Simulation summary

compound	space group	case	theory	remark	result
TaW3Cu2 intermetallic	Cmmm	-3% uniaxial strain along [010]	MVS	-	DOS near E_F (about ±0.2 eV) 0.642 states/eV per atom
PdNi2 intermetallic	P-3m1	-	rSCAN	-	DOS near E_F (about ±0.2 eV) 1.240 states/eV per atom; average Fermi velocity 3.068 10⁵ m/s; spin polarization near the Fermi level -75.50 %; largest local spin magnetic moment μ_spin 0.904 Bohr magnetons
MoB	I41/amd	-	optPBE-vdW	-	DOS near E_F (about ±0.2 eV) 0.346 states/eV per atom
Sc4RuCo	P4/mmm	-	BLYP	-	DOS near E_F (about ±0.2 eV) 0.732 states/eV per atom; spin polarization near the Fermi level -2.52 %; largest local spin magnetic moment μ_spin 0.644 Bohr magnetons
indium telluride InTe2	P-3m1	-	r²SCAN+SOC	-	DOS near E_F (about ±0.2 eV) 0.545 states/eV per atom; average Fermi velocity 6.960 10⁵ m/s
CrZnO2	R-3m	-	mBEEF	-	DOS near E_F (about ±0.2 eV) 0.362 states/eV per atom; average Fermi velocity 3.099 10⁵ m/s; spin polarization near the Fermi level 54.58 %; largest local spin magnetic moment μ_spin 2.866 Bohr magnetons
Sc3RuIr2Ga3	P-62m	on the lattice of Sc3RuCo2Ga3	PBEsol	doubtful	DOS near E_F (about ±0.2 eV) 0.756 states/eV per atom
Ta2Mo3 intermetallic	I4/mmm	-	r2SCAN	-	DOS near E_F (about ±0.2 eV) 0.508 states/eV per atom; isotropic shear modulus μ (Hill approximation) 98.68 GPa; Young's modulus E in the Hill approximation 261.3 GPa; C11 439.3 GPa; C12 146.9 GPa; C13 156.9 GPa
MoBr3	Pm-3m	-	WC	not the ground state; doubtful: the result may owe much to the strain of another method's geometry	DOS near E_F (about ±0.2 eV) 1.160 states/eV per atom; average Fermi velocity 2.903 10⁵ m/s; spin polarization near the Fermi level 68.64 %; largest local spin magnetic moment μ_spin 1.487 Bohr magnetons
Ni2Ti4Si3Ge	Amm2	-	LAK	-	DOS near E_F (about ±0.2 eV) 0.515 states/eV per atom
Ga3BAs4	P3m1	-	PBEsol	-	DOS near E_F (about ±0.2 eV) 0.026 states/eV per atom
Rh3PtCu4 intermetallic	P2/m	at 12 GPa	HSE06	-	DOS near E_F (about ±0.2 eV) 0.354 states/eV per atom
Pd4Zn3Al intermetallic	I4/mmm	-	WC	-	DOS near E_F (about ±0.2 eV) 0.369 states/eV per atom
Ru4NiAl5 intermetallic	C2/m	-	LDA	-	DOS near E_F (about ±0.2 eV) 0.537 states/eV per atom
PdNi2AgIn2	Cmmm	-	vdW-DF-C09	-	DOS near E_F (about ±0.2 eV) 0.575 states/eV per atom
titanium chromium nitride Ti2Cr2N3	I4/mmm	-	SOGGA	-	DOS near E_F (about ±0.2 eV) 0.568 states/eV per atom
MoPtTe4	P-6m2	-	r²SCAN+rVV10	-	DOS near E_F (about ±0.2 eV) 0.439 states/eV per atom
Mn3FePt2 intermetallic	P4/mmm	on the lattice of Mn3FeNi2	PBEsol	-	DOS near E_F (about ±0.2 eV) 1.036 states/eV per atom; spin polarization near the Fermi level 12.68 %; largest local spin magnetic moment μ_spin 3.350 Bohr magnetons; E_MCA (positive: easy axis, negative: easy plane) 0.286 meV atom⁻¹; K_MCA (> 0 for an easy axis) 4.012 MJ/m³; orbital magnetic moment of the most magnetic element 0.026 Bohr magnetons
palladium germanide Pd2Ge	P4/nmm	-	r²SCAN-L	-	DOS near E_F (about ±0.2 eV) 0.196 states/eV per atom; energy per atom referenced to the P-62m structure 43.40 meV atom⁻¹
tantalum tungsten boride Ta3WB3	R3m	at 12 GPa	optB88-vdW	-	DOS near E_F (about ±0.2 eV) 0.417 states/eV per atom
chromium rhenium oxide CrReO6	P4/mmm	-	LDA	-	DOS near E_F (about ±0.2 eV) 0.290 states/eV per atom
FePSe4	C2/m	-	vdW-DF-C09	-	DOS near E_F (about ±0.2 eV) 0.434 states/eV per atom; spin polarization near the Fermi level -87.59 %; largest local spin magnetic moment μ_spin 1.045 Bohr magnetons
RhAlCu2 intermetallic	Pmm2	-3% biaxial strain in the (001) plane	PBEsol	-	DOS near E_F (about ±0.2 eV) 0.402 states/eV per atom; total energy per atom referenced to zero strain 21.98 meV atom⁻¹; average in-plane stress (tensile positive) -9.485 GPa
Sr2IrRhZn4 intermetallic	Amm2	-	LDA	-	DOS near E_F (about ±0.2 eV) 0.499 states/eV per atom